First-principles data

compound	case	theory	remark	result
the reaction Mo(PF2)2(PF3)2* → Mo(PF2)(PF3)2* + PF2* on Mo(110)	-	rev-vdW-DF2	this method puts whole depositions too far uphill	energy change of the surface reaction, each species adsorbed on its own 0.21 eV
amorphous Si₃N₄ with NH₂ and NH surface densities of 4.3 and 4.3 nm⁻²	etch step (*N)3Si(NH2) + HF(g) + H2O(g) → (*N)2SiF(NH2) + *NH + H2O(g) (HF breaking the Si-N back bond, with H2O as the proton's relay), scission of the 1.77 Å bond at the Si with starting Si-N bonds of 1.72, 1.75, 1.77 and 1.77 Å, in-plane cell area 1.16 nm²	HSE06-D3(BJ)//r2SCAN+rVV10	not checked against measurements; its edge-sharing tetrahedra may be unusually reactive; one patch of a glass that a learned potential made; one site of one small amorphous model; the surface is metastable, as it has a lower form	net energy change from isolated reactants to isolated products -1.05 eV; energy of the adsorbed products relative to the separated reactants -1.47 eV; E_des of the gaseous product 0.42 eV
the reaction cyclo[C(CH(CH3)2)CH(O)CHC(CH2)CHCH]* + O* → cyclo[C(C(CH3)2)CH(O)CHC(CH2)CHCH]* + OH* on Ru(0001)	-	r2SCAN+rVV10//rev-vdW-DF2	not checked against measurements	energy change of the surface reaction, each species adsorbed on its own 0.71 eV
elementary step SiI₃OCH(CH₂N(CH₃)₂)(CH₃)* → SiI₂OCH(CH₂N(CH₃)₂)(CH₃)* + I* on NiSi(111) with mixed Ni/Si termination	-	rev-vdW-DF2	not checked against measurements	energy change of the surface reaction, each species adsorbed on its own -1.52 eV
Si(100)-(2×1), with one H on each dimer atom	reaction Si-H* + MoO2Cl2 → Si-Cl* + MoHO2Cl at a full inhibitor layer of butylphosphonic acid (bound by BuPO3H2 + H* → PC4H10O3* + H2; 5.1 per nm²), 1.18 nm² cell	optB88-vdW//r2SCAN+rVV10	not checked against measurements	E(separated products) − E(separated reactants) 1.27 eV
TiN(111), with a full layer of O in the places of the next N, and H on one O in three, carrying the product of Mo(CO)6 → Mo(CO)5* + CO	reaction Mo(CO)5* + H2 → Mo(CO)5(H2) (which leaves the surface), cell footprint 0.93 nm²	r2SCAN+rVV10	not checked against measurements; a structure isn't fully relaxed; the precursor's own reaction is doubtful	E(separated products) − E(separated reactants) 0.78 eV; ΔE_des (gaseous product) 0.64 eV
α-cristobalite SiO2(101) with 4.9 single silanols per nm²	reaction O-H* + Ru(EtCp)2 → O-Ru(EtCp)* + EtCpH (Ru(EtCp)2 = bis(ethylcyclopentadienyl)ruthenium) at a full inhibitor layer of (dimethylamino)trimethylsilane (bound by SiMe3(NMe2) + H* → SiC3H9* + C2H7N; 2.5 per nm²), less one molecule per cell,, 1.63 nm² cell	ωB97M-V//r2SCAN+rVV10	not checked against measurements; the separated products may be too high	E(separated products) − E(separated reactants) 2.00 eV
the reaction C2H4* → 2 CH2* on Rh(211)	-	rev-vdW-DF2	not checked against measurements	energy change of the surface reaction, each species adsorbed on its own 0.31 eV
surface reaction SiFN(CH₃)₂* → SiN(CH₃)₂* + F* on the Ni-terminated δ-Ni₂Si(100) surface (axes b < a < c)	-	rev-vdW-DF2	not checked against measurements	energy change of the surface reaction, each species adsorbed on its own 0.87 eV
the reaction CH3OH* + Cl* → CH3O* + HCl* on Ir(111)	-	RPBE//rev-vdW-DF2	not checked against measurements	energy change of the surface reaction, each species adsorbed on its own 1.32 eV
reaction Si2Cl6* → 2 SiCl3* on Si-terminated C54-TiSi2(111)	-	r2SCAN+rVV10//rev-vdW-DF2	not checked against measurements	energy change of the surface reaction, each species adsorbed on its own -1.11 eV
the reaction CH3C(O)N* → CH2C(O)N* + H* on Cu(111)	-	r2SCAN+rVV10//rev-vdW-DF2	not checked against measurements	energy change of the surface reaction, each species adsorbed on its own 1.08 eV
a-HfO₂ slab with 6.7 surface OH per nm²	reaction O-[C3H9Si]* + Hf(OtBu)4 → O-Hf(OtBu)3* + [C3H9Si]OtBu (Hf(OtBu)4 = tetrakis(tert-butoxo)hafnium) at a full inhibitor layer of (dimethylamino)trimethylsilane (bound by SiMe3(NMe2) + H* → SiC3H9* + C2H7N; 2.5 per nm²), less one molecule per cell,, cell footprint 1.19 nm²	rev-vdW-DF2//r2SCAN+rVV10	not checked against measurements; one patch of a glass that a learned potential made; the separated products may be too high	E(separated products) − E(separated reactants) -0.31 eV
B- and P-doped silica glass with B:P:Si = 3:2:14 (simulated as Si₂₈B₆P₄O₇₅)	reaction B-O + H2O → B-OH + H-O of one molecule with one B-O bond, at a representative 1.38 Å B–O bond, attacked B coordinated by 3 O, leaving O by 1 B and 1 P, B–O–P angle 142°	PBE0-D3(BJ) on r2SCAN+rVV10 geometries	the same calculation in r2SCAN+rVV10 missed its lab check on reaction energies; the glass is a bond-switching model	reaction energy ΔE referenced to the isolated molecule and the bare glass, negative if favorable -0.27 eV
MoCl₄* + SiH₃* → MoCl₃* + SiH₃Cl* on tetragonal MoSi₂(112) (Si termination)	-	optB88-vdW//rev-vdW-DF2	this method puts whole depositions too far uphill	energy change of the surface reaction, each species adsorbed on its own -0.81 eV
bare W(110)	reaction [C4H10O3P]H* + MoCl5 → [C4H10O3P]MoCl4* + HCl at a full inhibitor layer of butylphosphonic acid (bound by BuPO3H2 → PC4H10O3* + ½ H2; 5.4 per nm²), 1.48 nm² cell	r2SCAN+rVV10	not checked against measurements	E(separated products) − E(separated reactants) 0.12 eV
reaction RhCp(CO)2* → Rh(cyclo[CCHCHCHCH])(CO)2* + H* on Si-terminated MnP-type RhSi(011) (axes b < a < c)	-	optB88-vdW//rev-vdW-DF2	this method puts whole depositions too far uphill	energy change of the surface reaction, each species adsorbed on its own -0.31 eV
formation of Mo(OH)Cl₂* and O* from MoO(OH)Cl₂* on the Mo/N-terminated β-Mo₂N(001) slab	-	optB88-vdW//rev-vdW-DF2	this method puts whole depositions too far uphill	energy change of the surface reaction, each species adsorbed on its own 0.99 eV
BN* → B* + N* on Al-terminated Al₃Ta(110)	-	optB88-vdW//rev-vdW-DF2	not checked against measurements	energy change of the surface reaction, each species adsorbed on its own 1.43 eV
a-Al₂O₃ slab with 7.2 surface OH per nm²	reaction O-H* + HfCp2Cl2 → O-Hf(C5H5)Cl2* + CpH (HfCp2Cl2 = dichlorobis(cyclopentadienyl)hafnium), cell footprint 1.11 nm²	HSE06-D3(BJ)//r2SCAN+rVV10	not checked against measurements; one patch of a glass that a learned potential made; the slab has a lower form	adsorbed-product state energy with respect to the isolated reactants -1.56 eV; E(separated products) − E(separated reactants) -0.92 eV; ΔE_des (gaseous product) 0.64 eV